Computed values

MoRa2F8 [C2/m, no. 12]
functional: r²SCAN+U shifted to the HSE06 gap
refractive index along the b axis at 589 nm: 1.53
principal refractive index at 589 nm (axis inclined 42° to c): 1.56
RI at 589 nm (vibration direction 23° from a): 1.58

Zn2Te2O7 [P1]
functional: r2SCAN
modulus of elasticity in shear: 35.1 GPa
tensile modulus: 89.7 GPa
Poisson's coefficient ν: 0.28
density: 5.61 g cm⁻³
bulk modulus B: 62.6 GPa
universal anisotropy index A^U: 0.72

Sc4IrSb [P21/m]
functional: r2SCAN
Sc 3d orbital occupancy per atom: 1.9
occupied Sc 3d band centre relative to E_F: -1.96 eV
Ir 5d orbital occupancy per atom: 8.1
occupied Ir 5d band centre relative to E_F: -3.16 eV
Sb 5s orbital occupancy per atom: 1.6
occupied Sb 5s band centre relative to E_F: -10.25 eV

CuHPO4 [R-3, no. 148]
functional: r²SCAN+U
distance to the convex hull: 0.0 meV atom⁻¹
density: 3.21 g cm⁻³

MnTlNaCl5 [C2/c, no. 15]
functional: r²SCAN+U+rVV10
magnetisation μ_0M: 0.21 T

InY6Se3 [P21/m, no. 11]
functional: r²SCAN+rVV10
electronic density of states at the Fermi level N(E_F): 0.51 per eV per atom

Ni6Y12Si [Im-3, no. 204]
functional: r2SCAN
ΔE_f: -0.3 eV atom⁻¹

IrAg2TlCl6 [R-3, no. 148]
functional: r²SCAN + spin-orbit coupling
spin splitting of the valence band: 0.00 meV
valence-band spin-splitting strength α_v: 0.00 eV Å
spin-splitting energy ΔE (CB): 0.00 meV
conduction-band spin-splitting coefficient α: 0.00 eV Å

Au5Cu3 [P4/mmm, no. 123]
functional: r2SCAN
nearest-neighbour bond length d(Cu–Au): 2.68 Å

Ta2CrO5N [Cm, no. 8]
functional: r²SCAN+U
m_h* (∥ b): 5.1 mₑ
hole effective mass at 16° from the a* axis: 5.2 mₑ
m_h at 16° to [001]: 11 mₑ

Ga2KCl7 [Pna21, no. 33]
functional: HSE06
calculated smallest direct gap: 5.81 eV
calculated band gap in the presence of spin-orbit coupling: 5.79 eV

TiRb2I4F2 [C2/m, no. 12]
functional: r²SCAN+rVV10
avg. Bader charge (Rb): 0.85 e
avg. Bader charge (Ti): 2.06 e
avg. Bader charge (I): -0.59 e
avg. Bader charge (F): -0.71 e